DFT results

Compound & Symmetry & System & Method & Remark & Result \\
\hline
Ni2InSn & Pmm2 & neutral Sn-on-In antisite (next to 1 In, 6 Ni and 2 Sn), 24-atom cell, from the pure elements & r2SCAN+SOC & - & formation energy E$_f$ 0.1 eV \\
ScZr2N3 & P-3m1 & - & r²SCAN & - & volume 12 Å³/atom \\
orthorhombic tantalum nickel phosphide (TaNiP) & No. 62 & neutral Ta vacancy, 24-atom supercell & r²SCAN & - & mean radial shift ⟨Δr⟩ of the defect's first neighbours (negative if inward) -0.029 Å; displacement d$_{max}$ of the most displaced host atom 0.127 Å \\
cubic intermetallic Mo$_3$Zn & No. 223 & Cd substituting for Zn, substitution level 1/8 & PBEsol & - & density of electronic states g(E) within roughly 0.4 eV on either side of the Fermi level 0.704 states/eV per atom \\
monoclinic potassium gold chloride (K$_5$AuCl$_4$) & No. 12 & - & PBEsol & without LO-TO splitting & ω$_{max}$(Γ) 158 cm⁻¹ \\
ZnTe2V2O10 & P-1 & neutral Te vacancy, 30-atom cell, from the pure elements & rev-vdW-DF2 & doubtful: it includes the strain energy of another functional's geometry & formation energy E$_f$ 6.1 eV \\
rhombohedral scandium hafnium nitride (Sc$_4$HfN$_4$) & No. 166 & (10-11) slab, 11.0 Å thick film & HSE03 & - & work function 3.4 eV \\
NbReS4 & P-1 & Bi substituting for Nb, 1 in 6 & LDA & - & density of electronic states g(E) within roughly 0.4 eV on either side of the Fermi level 0.352 states/eV per atom \\
MgHfFe4 & F-43m & neutral Fe-on-Hf antisite, 24-atom cell & r²SCAN & - & density of electronic states g(E) within roughly 0.4 eV on either side of the Fermi level 0.785 states/eV per atom; spin polarisation near the Fermi level -53.43 %; net spin magnetization integrated over the cell 38.59 Bohr magnetons; max. atomic spin moment m$_s$ 3.106 Bohr magnetons \\
monoclinic indium gallium aluminum antimonide (InGa$_5$AlSb$_7$) & No. 8 & Sn substituting for Sb (site 4 of 7), substitution level 1/21 & HSE06 & doubtful: it includes the strain energy of another functional's geometry & ΔE$_{sub}$ 0.9 eV \\
tetragonal intermetallic Ti$_4$CoSn & No. 124 & (101) slab, 8.0 Å thick film & PBEsol & - & density of electronic states g(E) within roughly 0.2 eV on either side of the Fermi level 1.327 states/eV per atom \\
tetragonal CuBS$_2$ & No. 122 & Al substituting for B, substitution level 1/10 & r²SCAN & - & ΔE$_{sub}$ -1.6 eV \\